Simulation summary

When the etch step (*O)2(*SiH)SiH + F2(g) → (*O)(*SiH)SiHF + *OF (F2 breaking the Si-O back bond; O inserted in two of its back bonds) on (2×1)-reconstructed Si(100) surface with each dimer atom capped by a single H (in-plane cell area of 1.18 nm²) is calculated with r²SCAN+rVV10 (remark: its k-points omit Γ, so the gap may be too wide), the highest occupied level of the slab (before the step, relative to vacuum) is -5.26 eV, the lowest unoccupied level of the slab (before the step, relative to vacuum) is -3.48 eV, the highest occupied level of the slab (after the step, with any gaseous product gone, relative to vacuum) is -5.55 eV and the lowest unoccupied level of the slab (after the step, with any gaseous product gone, relative to vacuum) is -3.99 eV.